GGA-PBEsol predicts that monoclinic Li2Sn2Te3 [P21/c] has an atomic volume of 28.1 Å³/atom. GGA-PBEsol predicts that orthorhombic VCu2 [Immm] has a polycrystalline transverse sound velocity of 2.490 km/s and a Debye temperature from elastic constants of 366.8 K. HSE06+D3 gives monoclinic C2H8N2 [P21/c] (at 1 GPa) a theoretical Eg^dir of 5.923 eV. GGA-PBEsol predicts that orthorhombic MgNb2S4 [Pnnm] has a theoretical Eg^dir of 0.915 eV. GGA-PBEsol predicts that trigonal Pr2O2Se [P-3m1] (on the lattice of Pr2O2S) has an average nearest-neighbor distance of 2.427 Å and a ⟨d⟩ from the Se site to its 6 NNs of 2.943 Å. PET-OMat-S (machine-learned potential) gives tetragonal CeCu2P2 [I4/mmm] a heat of formation of -0.73 eV per atom. vdW-DF-cx predicts that rhombohedral Nb3WSeTe7 [R3m] has an average DOS within approximately ±0.4 eV of the Fermi level of 0.636 states/eV per atom. HISS predicts that Co6AlGaSi4 [P6/mmm] (remark: doubtful) has an atomic volume of 12.5 Å³/atom. LDA (VWN) predicts that orthorhombic EuAg [Pnma] has a net magnetization of 3.57 Bohr magnetons per atom. HSE predicts that orthorhombic TiNiGe4 [F222] has a heat of formation of -0.06 eV per atom. GGA-PBEsol gives Ga4NP3 [P3m1] (at 12 GPa) a theoretical energy gap of 0.00 eV. rev-vdW-DF2 gives monoclinic CoI3 [C2/m] (+1.6% uniaxial strain along [010]) an E(ε) − E(0) of 1.259 meV atom⁻¹ and a uniaxial stress (+ tensile, − compressive) of 0.846 GPa.